Simulation summary

Crystal & Symmetry & System & Theory & Remark & Result \\
\hline
bare Mo(110) surface & - & C atom (in C3H9Si; bonded to 3 H and Si) of the adsorbed product of the step SiMe3(NMe2) → SiMe3* + NMe2*, at a coverage of 0.89/nm² & r2SCAN ΔSCF on r2SCAN+rVV10 geometries & not checked against measurements; the product may have lower forms & shift in carbon 1s binding energy, after adding the work function of the surface without adsorbate, from that of C bonded to 3 H and one Si in N,N-dimethyltrimethylsilylamine vapour -1.11 eV; initial-state contribution to the C 1s core-level shift relative to C bonded to 3 H and Si in gas-phase SiMe3(NMe2), with the work function of the adsorbate-free surface added 1.21 eV; C 1s XPS shift, final-state part (ref. C bonded to 3 H and 1 Si in SiMe3(NMe2) gas, Φ of adsorbate-free surface added) -2.32 eV \\
alpha-quartz SiO2 & P3221 & C on Si's site next to Ga on Si's site, charge -1, atom: C with 4 O at 1.33 to 1.43 Å, part of the defect & r2SCAN ΔSCF & such values missed their lab check & C 1s BE shift referenced to the carbon-on-silicon defect with charge 0 -1.56 eV; C 1s BE shift due to initial-state effects, relative to the C-on-Si defect at q = 0 -1.50 eV; final-state component of the C 1s CLS (vs. C_Si with q = 0) -0.06 eV \\
clean CoSi$_{2}$(111) with the surface stacking sequence Si/Co/Si & - & C atom (bonded to H, O and 2 C) of intact adsorbed iPrOH, at a coverage of 0.91/nm² & r2SCAN ΔSCF on r2SCAN+rVV10 geometries & not checked against measurements & core-level C 1s binding-energy shift (relative to C bonded to H, O and 2 C in gaseous iPrOH, after adding the adsorbate-free surface's work function) -0.10 eV; initial-state part of the C 1s shift (relative to C bonded to H, O and 2 C in gaseous iPrOH, after adding the adsorbate-free surface's work function) 2.28 eV; final-state (screening) part of the C 1s shift (relative to C bonded to H, O and 2 C in gaseous iPrOH, after adding the adsorbate-free surface's work function) -2.38 eV \\
clean MgO(100) & - & C atom (bonded to 3 H and C) of intact adsorbed EtOH, at a coverage of 0.71/nm² & r2SCAN ΔSCF on r2SCAN+rVV10 geometries & not checked against measurements & core-level C 1s binding-energy shift (relative to C bonded to 3 H and C in gaseous EtOH) -0.79 eV; initial-state part of the C 1s shift (relative to C bonded to 3 H and C in gaseous EtOH) 0.19 eV; final-state (screening) part of the C 1s shift (relative to C bonded to 3 H and C in gaseous EtOH) -0.98 eV \\
Ir(111), with a quarter layer of O in fcc hollows (2×2) & - & C atom (bonded to 2 O and C) of intact adsorbed acetic acid, coverage 0.98 per nm² & PBEsol ΔSCF on r2SCAN+rVV10 geometries & not checked against measurements; at best metastable, as a reacted form is lower & C 1s binding energy shift with respect to C bound to 2 O and another C in gaseous AcOH (adsorbate-free surface's work function added) -1.80 eV \\
bare Cu(111) surface & - & C atom (in C6H16NSi; bonded to H, N and 2 C; one of 2 alike) of reacted SiH3(NiPr2) (split into C6H16NSi (on Cu) and H (on Cu)), at a coverage of 1.14/nm² & r2SCAN ΔSCF on r2SCAN+rVV10 geometries & not checked against measurements; other products may be lower; the hole is probably overscreened in this small cell; a charge-transfer final state, so the main line may lie higher & core-level C 1s binding-energy shift (relative to C bonded to H, N and 2 C in gaseous SiH3(NiPr2), after adding the adsorbate-free surface's work function) -0.42 eV; final-state (screening) part of the C 1s shift (relative to C bonded to H, N and 2 C in gaseous SiH3(NiPr2), after adding the adsorbate-free surface's work function) -1.48 eV \\
clean ($\bar{1}$11)-oriented monoclinic ZrO$_{2}$ surface & - & C atom (in C5H7O2; bonded to O and 2 C; one of 2 alike) of reacted acetylacetone (enol) (split into C5H7O2 (on Zr) and H (on O)), at a coverage of 0.75/nm² & HSE06 ΔSCF on r2SCAN+rVV10 geometries & not checked against measurements; other products may be lower & ΔBE(C 1s) vs. C bound to O and 2 C in Hacac(g), with bonds of 1.31, 1.38 and 1.49 Å to heavy atoms -0.67 eV \\
clean ($\bar{1}$11)-oriented monoclinic HfO$_{2}$ surface & - & C atom (bonded to 2 H, C and S) of intact adsorbed EtSH, at a coverage of 0.76/nm² & r2SCAN ΔSCF on r2SCAN+rVV10 geometries & not checked against measurements; at best metastable, as a reacted form is lower & core-level C 1s binding-energy shift (relative to C bonded to 2 H, C and S in gaseous EtSH) -0.60 eV; initial-state part of the C 1s shift (relative to C bonded to 2 H, C and S in gaseous EtSH) 0.83 eV; final-state (screening) part of the C 1s shift (relative to C bonded to 2 H, C and S in gaseous EtSH) -1.43 eV \\
Ru(0001), with a quarter layer of O in hcp hollows (2×2) & - & C atom (in C11H13Hf; bonded to 3 H and Hf) of reacted HfCp2Me2 (split into C11H13Hf (on O) and CH3 (on Ru)), coverage 0.99 per nm² & PBEsol ΔSCF on r2SCAN+rVV10 geometries & not checked against measurements; other products may be lower & core-level C 1s binding-energy shift (relative to C bonded to 3 H and Hf in gaseous HfCp2Me2, after adding the adsorbate-free surface's work function) -0.59 eV \\
4H-SiC & - & defect pair of a P dopant on a Si site and a C vacancy (PSi–VC), 4H polytype, charge -1, on the C site with 4 Si at 1.89 Å and the Si site with 4 C at 1.89 to 1.90 Å, atom: C with 1 P at 1.88 Å and 3 Si at 1.89 to 1.91 Å, 1.9 Å from the defect & HSE06 ΔSCF on r2SCAN geometries & such values missed their lab check & C 1s BE shift referenced to the same crystallographic site in the pristine host 0.18 eV; C 1s binding energy minus its site-averaged value in the defect-free lattice 0.21 eV \\
clean InP(110) & - & C atom (bonded to 2 H, O and C) of intact adsorbed EtOH, at a coverage of 0.68/nm² & PBEsol ΔSCF on r2SCAN+rVV10 geometries & not checked against measurements & core-level C 1s binding-energy shift (relative to C bonded to 2 H, O and C in gaseous EtOH) -0.65 eV \\
pristine (010) facet of Pnma NiSi (smallest lattice constant b) & - & C atom (bonded to 3 H and C) of intact adsorbed Pt(MeCp)Me3, at a coverage of 0.89/nm² & PBEsol ΔSCF on r2SCAN+rVV10 geometries & not checked against measurements; the thin slab distorts; the surface is metastable, as it has a lower form; partly dissociated, with a bond stretched by over 18%; at best metastable, as a reacted form is lower; a charge-transfer final state, so the main line may lie higher & core-level C 1s binding-energy shift (relative to C bonded to 3 H and C in gaseous Pt(MeCp)Me3, after adding the adsorbate-free surface's work function) -0.87 eV \\
bare (100)-oriented silicon surface with asymmetric dimers in a primitive (2×2) pattern & - & C atom (bonded to O and Mo; C-O 1.14 Å, C-Mo 2.07 Å; one of 3 alike) of intact adsorbed Mo(CO)6, at a coverage of 0.85/nm² & r2SCAN ΔSCF on r2SCAN+rVV10 geometries & not checked against measurements; at best metastable, as a reacted form is lower; less sure, as electrons probably drifted into a level that the hole pulls down & core-level C 1s binding-energy shift (relative to C bonded to O and Mo in gaseous hexacarbonylmolybdenum) -1.25 eV; final-state (screening) part of the C 1s shift (relative to C bonded to O and Mo in gaseous hexacarbonylmolybdenum) -1.38 eV \\
SiO$_{2}$ on 4H-SiC(0001) and (000-1) (model 3) & - & C atom (bonded to 1 F at 1.43 Å and 3 Si at 1.89 Å; bonded to the added F; 0.8 Å into the 4H-SiC from the interface at the C face (000-1) of 4H-SiC) at a C dangling bond (backed by three Si) with added F (charge 0; at the interface at the C face (000-1) of 4H-SiC) in a stack & r2SCAN ΔSCF on HSE06 geometries & atoms' shifts narrowly missed their lab check; one small model of the interface & C 1s core-level shift relative to the same atom in the defect-free structure 1.76 eV \\
hydroxylated (111) surface of bixbyite-type In$_{2}$O$_{3}$ with a bridging OH coverage of 3.4 nm⁻² & - & C atom (in C6H18HfN3; bonded to 3 H and N; one of 6 alike) of the adsorbed product of the step O-H* + Hf(NMe2)4 → O-Hf(NMe2)3* + HNMe2, at a coverage of 0.56/nm² & HSE06 ΔSCF on r2SCAN+rVV10 geometries & not checked against measurements; the product may have lower forms & shift of the carbon 1s binding energy from that of carbon bonded to 3 H and one N in tetrakis(dimethylamino)hafnium vapour -1.44 eV \\
clean RuAl(110) & - & C atom (bonded to 3 H and Si; one of 3 alike) of intact adsorbed SiMe3(OH), at a coverage of 1.00/nm² & PBEsol ΔSCF on r2SCAN+rVV10 geometries & not checked against measurements; the hole is probably overscreened in this small cell; a charge-transfer final state, so the main line may lie higher & core-level C 1s binding-energy shift (relative to C bonded to 3 H and Si in gaseous SiMe3(OH), after adding the adsorbate-free surface's work function) 0.07 eV \\